| Formula | Space group | Functional | Result |
|---|---|---|---|
| Tl3AcNp2Te6 | C2/m, #12 | r2SCAN+rVV10 | b-axis electron effective mass 0.93 mₑ; conduction-band effective mass at 3° from the a axis 1.1 mₑ; m_e* (3° from c*) 2.4 mₑ |
| CsSbS2 | P21/c | r2SCAN+rVV10 | electron effective mass along c 0.25 mₑ; b-axis electron effective mass 1.7 mₑ; effective mass of electrons normal to the (100) plane 8.8 mₑ |
| CsMnZrF7 | Cmcm, #63 | r2SCAN+U | b-axis electron effective mass 9.9 mₑ; electron effective mass along c 16 mₑ; electron effective mass along a 24 mₑ |
| Sr2HfSe4 | Pbam | r2SCAN+rVV10 | electron effective mass along c 0.23 mₑ; electron effective mass along a 1.8 mₑ; b-axis electron effective mass 3.2 mₑ |
| Sr6Lu2Al4O15 | C2, #5 | DFT-r2SCAN | b-axis electron effective mass 0.42 mₑ; m_e* (22° from c*) 0.43 mₑ; conduction-band effective mass at 2° from [10−1] 0.46 mₑ |
| YMnO4 | I41/amd | r2SCAN+U | electron mass m* in the basal (ab) plane 7.6 mₑ; electron effective mass along c 2.5 mₑ |
| MgNiW2O8 | P1, #1 | r2SCAN+U | electron m* at 20° relative to the c axis 4.0 mₑ; conduction-band effective mass at 15° from [11−1] 9.0 mₑ; effective mass of electrons at an angle of 23° to the normal of the (100) plane 18 mₑ |
| MgAl2Te2Se2 | C2, #5 | r2SCAN+rVV10 | conduction-band effective mass at 3° from the a axis 0.27 mₑ; b-axis electron effective mass 0.40 mₑ; m_e* (3° from c*) 0.46 mₑ |